Calculated properties

At the LDA level, a neutral copper antisite on the arsenic site in SrCuAs [I4₁md, No. 109] (54-atom cell, from the pure elements) (remark: doubtful: it includes the strain energy of another functional's geometry) shows an E_form of 2.83 eV.

According to PBEsol, a neutral Ba vacancy in Ba2Mg3AlGe4 [P-4m2] (30-atom cell, from the pure elements) has an E_form of 2.74 eV.

According to PBEsol, a neutral Pd interstitial in Y4Pd3Cu [Pmm2] (32-atom cell, from the pure elements) has an E_form of -0.03 eV.

At the MS-PBEl level, a neutral chromium vacancy defect (site 3 of 3) in CrHfCN [P3m1, No. 156] (48-atom cell, from the pure elements) (remark: doubtful: it includes the strain energy of another functional's geometry) shows an E_form of 3.99 eV.

At the MS-B86bl level, a neutral C vacancy (site 4 of 5) in Hf2Zr2MoC5 [R3m] (30-atom cell, from the pure elements) (remark: doubtful: it includes the strain energy of another functional's geometry) shows an E_form of -0.66 eV.

According to r2SCAN+rVV10, a neutral palladium antisite on the tellurium site in PdGeTe [P2₁3, No. 198] (24-atom cell, from the pure elements) (remark: doubtful: it includes the strain energy of another functional's geometry) has an E_form of 1.57 eV.

According to rMS-RPBEl, a neutral indium antisite on the titanium site in TiPd₆In [P4/mmm, No. 123] (32-atom cell, from the pure elements) (remark: doubtful: it includes the strain energy of another functional's geometry) has an E_form of 1.38 eV.

According to LDA, a neutral sulfur vacancy defect (site 5 of 5) in CdS [R3m, No. 160] (40-atom cell, S-rich) (remark: doubtful: it includes the strain energy of another functional's geometry) has an E_form of 3.64 eV.

At the HSE06 level, a neutral tungsten antisite on the tantalum site in Ta₂WMo₂Si₃ [C2/c, No. 15] (32-atom cell, from the pure elements) (remark: doubtful: it includes the strain energy of another functional's geometry) shows an E_form of 0.93 eV.

According to PBEsol, a neutral phosphorus antisite on the molybdenum site (site 3 of 4) in TaWMo₄P₆ [P1, No. 1] (36-atom cell, from the pure elements) has an E_form of 3.54 eV.

At the MACE-MPA-0+D3(BJ) (machine-learned potential) level, a neutral platinum vacancy defect in HfPt₂O₆ [P3̄1m, No. 162] (27-atom cell, from the pure elements) shows an E_form of 3.13 eV.

At the LDA level, a neutral gallium vacancy defect in CoGa₄Al [I4/mcm, No. 140] (24-atom cell, from the pure elements) (remark: doubtful: it includes the strain energy of another functional's geometry) shows an E_form of 0.94 eV.

At the r2SCAN level, a neutral tin vacancy defect (site 1 of 2) in MgSn₄Te₅ [C2/m, No. 12] (30-atom cell, from the pure elements) shows an E_form of 0.51 eV.

At the optB88-vdW level, a neutral fluorine interstitial defect in Ge₃Si₃N₈ [P6̄, No. 174] (28-atom cell, from the pure elements) (remark: doubtful: it includes the strain energy of another functional's geometry) shows an E_form of -0.75 eV.

According to PBEsol, a neutral tellurium interstitial in MgZn₇SeTe₇ [Cm, No. 8] (32-atom cell, from the pure elements) (remark: doubtful: it relaxed to a cell whose proportions differ from the given one's by over 8%) has an E_form of 2.29 eV.

At the HSE06 level, a neutral hydrogen vacancy defect in KCuH₂ [I4̄2d, No. 122] (32-atom cell, from the pure elements) (remark: doubtful: it includes the strain energy of another functional's geometry) shows an E_form of 1.35 eV.

According to PET-OMat-S (machine-learned potential), a neutral rhodium antisite on the bismuth site in La₅Rh₂Bi [Fmmm, No. 69] (32-atom cell, from the pure elements) has an E_form of 0.82 eV.

At the SOGGA level, a neutral antimony vacancy defect (site 1 of 2) in In₅AsSb₄ [C2/m, No. 12] (30-atom cell, from the pure elements) (remark: doubtful: it includes the strain energy of another functional's geometry) shows an E_form of 0.53 eV.

According to PBEsol, a neutral titanium vacancy defect (next to 6 Al and 8 Ti) in Ti₃Al₂ [R3̄m, No. 166] (35-atom cell, Ti-rich) has an E_form of 1.73 eV.

At the rev-vdW-DF2 level, a neutral niobium antisite on the molybdenum site (next to 8 Mo) in NbMo₈ [I4/mmm, No. 139] (27-atom cell, Nb-rich) (remark: doubtful: it includes the strain energy of another functional's geometry) shows an E_form of -0.37 eV.

At the r2SCAN level, a neutral titanium vacancy defect (site 5 of 5) in Ti₇WCu₈ [Amm2, No. 38] (32-atom cell, from the pure elements) shows an E_form of 2.79 eV.

According to HSE06, a neutral manganese antisite on the tin site in Zr₆MnSn₂ [P6̄2m, No. 189] (27-atom cell, from the pure elements) (remark: doubtful: it includes the strain energy of another functional's geometry) has an E_form of -0.85 eV.

According to HSE06, a neutral Ir vacancy in Sr2Ir2GaSi [P4mm] (24-atom cell, from the pure elements) (remark: doubtful: it includes the strain energy of another functional's geometry) has an E_form of 2.09 eV.

At the HSE06 level, a neutral Sb vacancy (site 2 of 2) in Al6PAs3Sb2 [Pm] (24-atom cell, from the pure elements) (remark: doubtful: it includes the strain energy of another functional's geometry) shows an E_form of 3.64 eV.

According to HSE06, a neutral oxygen interstitial in Sr₂ScNbO₆ [C2/m, No. 12] (30-atom cell, from the pure elements) (remark: doubtful: it includes the strain energy of another functional's geometry) has an E_form of 1.21 eV.

According to r2SCAN, a neutral Ni vacancy (site 2 of 5) in NbCrNi14 [P4/mmm] (32-atom cell, from the pure elements) (remark: doubtful) has an E_form of 1.05 eV.

At the LDA level, a neutral carbon interstitial defect in VW₂Si₆ [C222, No. 21] (36-atom cell, from the pure elements) (remark: doubtful: it includes the strain energy of another functional's geometry) shows an E_form of 4.03 eV.

According to SOGGA, a neutral gold vacancy defect (site 3 of 4) in La₃Au₈Al₃ [P1̄, No. 2] (28-atom cell, from the pure elements) (remark: doubtful: it includes the strain energy of another functional's geometry) has an E_form of 1.88 eV.

According to PET-OMat-S (machine-learned potential), a neutral silicon vacancy defect (site 4 of 10) in GeSi₁₃C₂ [Cm, No. 8] (32-atom cell, from the pure elements) (remark: doubtful: a label or description may not fit the structure that was computed) has an E_form of 1.51 eV.

At the PET-OMat-S (machine-learned potential) level, a neutral selenium vacancy defect (next to 3 Mo) in W₃MoSe₄Te₄ [P6̄m2, No. 187] (48-atom cell, from the pure elements) (remark: doubtful: it includes the strain energy of another functional's geometry) shows an E_form of 3.05 eV.

According to PBEsol, a neutral cobalt antisite on the copper site in Ru₂CoCu [P6̄m2, No. 187] (36-atom cell, from the pure elements) has an E_form of 0.01 eV.

According to LDA, a neutral silicon interstitial in Ge₉Si₅ [Cm, No. 8] (42-atom cell, Si-rich) (remark: doubtful: it includes the strain energy of another functional's geometry) has an E_form of 3.41 eV.